Simulation summary

r2SCAN+rVV10 gives the reaction HfCp(NMe2)3 → Hf(C5H5)(NMe2)2* + NMe2* (HfCp(NMe2)3 = (cyclopentadienyl)tris(dimethylamido)hafnium) at a full inhibitor layer of hexafluoroacetylacetone (enol) (bound by Hhfac → C5HO2F6* + ½ H2; 2.7 per nm²), less one molecule per cell, on clean (111) surface of copper (A = 1.48 nm² per cell) (remark: an unconfirmed saddle; the inhibitors move aside, over an unknown barrier) a q$_{Bader}$ of the reacting Cu atom at the transition state of 0.22 e, a q$_{Bader}$ of the reacting Hf atom at the transition state of 2.27 e and a q$_{Bader}$ of the reacting N atom at the transition state of -1.12 e.